Calculated properties

4H-carborundum, complex of aluminum incorporated on the silicon sublattice and magnesium incorporated on the silicon sublattice, 4H polytype, charge 0, spin 3/2, on the hexagonal site of Si and the quasi-cubic site of Si, about Cs symmetry, nucleus: Mg with 4 C at 2.10 to 2.13 Å, part of the defect, 2.1 Å from the atom with the most spin
functional: DD-PBE0 on HSE06 geometries
remark: the isotropic part lacks core polarization
A_iso(²⁵Mg): 7.40 MHz
axial component b of the ²⁵Mg hyperfine tensor (A_∥ = A_iso + 2b): -0.38 MHz

beta-Si3N4 (P63/m), C on Si's site next to Mg on Si's site, charge -1, spin 1/2, about C1 symmetry, nucleus: Mg with 4 N at 1.94 to 2.02 Å, part of the defect, 3.24 Å from the atom with the most spin
functional: DD-PBE0 on HSE06 geometries
remark: the isotropic part lacks core polarization
A_iso(²⁵Mg): 1.20 MHz
axial component b of the ²⁵Mg hyperfine tensor (A_∥ = A_iso + 2b): -0.11 MHz

periclase (magnesium monoxide), complex of lithium incorporated on the magnesium sublattice and hydrogen at an interstitial site, charge -1, spin 1/2, about C3v symmetry, nucleus: Mg with 6 O at 1.98 to 2.12 Å, 3.62 Å from the atom with the most spin, mean of 3 alike
functional: r2SCAN on HSE06 geometries
remark: this charge is never the stable one; the isotropic part lacks core polarization
A_iso(²⁵Mg): -2.96 MHz
axial component b of the ²⁵Mg hyperfine tensor (A_∥ = A_iso + 2b): -0.34 MHz

hafnium(IV) oxide (Pca21, orthorhombic), complex of fluorine incorporated on the oxygen sublattice and magnesium incorporated on the hafnium sublattice, charge 0, spin 1/2, on the O site with 3 Hf at a mean 2.10 Å, about C1 symmetry, nucleus: Mg with 6 O at 2.08 to 2.30 Å and 1 F at 2.33 Å, part of the defect, 2.1 Å from the atom with the most spin
functional: PBEsol on HSE06 geometries
remark: this charge is never the stable one; the electron may be partly the host's own; the isotropic part lacks core polarization
A_iso(²⁵Mg): 2.73 MHz
axial component b of the ²⁵Mg hyperfine tensor (A_∥ = A_iso + 2b): -0.16 MHz

β-Ga2O3 (C2/m), Mg on Ga's site next to interstitial Ga, charge +1, spin 1/2, on the Ga site with 6 O at a mean 2.00 Å, about C1 symmetry, nucleus: Mg with 6 O at 2.01 to 2.17 Å, part of the defect, 3.22 Å from the atom with the most spin
functional: r2SCAN on HSE06 geometries
remark: this charge is never the stable one; the isotropic part lacks core polarization
A_iso(²⁵Mg): -0.01 MHz
axial component b of the ²⁵Mg hyperfine tensor (A_∥ = A_iso + 2b): -0.08 MHz

antiferrodistortive strontium titanium trioxide, complex of magnesium incorporated on the titanium sublattice and hydrogen at an interstitial site, charge 0, spin 1/2, about C1 symmetry, nucleus: Mg with 6 O at 1.96 to 2.09 Å and 1 H at 2.00 Å, part of the defect, 2.05 Å from the atom with the most spin
functional: PBEsol on HSE06 geometries
remark: this charge is never the stable one; some of the distortion may be the host's own; the isotropic part lacks core polarization
A_iso(²⁵Mg): 1.54 MHz
axial component b of the ²⁵Mg hyperfine tensor (A_∥ = A_iso + 2b): -0.16 MHz

baddeleyite (zirconium(IV) oxide), complex of magnesium incorporated on the zirconium sublattice and nitrogen incorporated on the oxygen sublattice, charge +2, spin 1/2, on the O site with 3 Zr at a mean 2.09 Å, about C1 symmetry, nucleus: Mg with 4 O at 1.94 to 2.03 Å and 1 N at 2.03 Å, part of the defect, 2.03 Å from the atom with the most spin
functional: DD-PBE0 on HSE06 geometries
remark: the isotropic part lacks core polarization
A_iso(²⁵Mg): -11.8 MHz
axial component b of the ²⁵Mg hyperfine tensor (A_∥ = A_iso + 2b): -1.47 MHz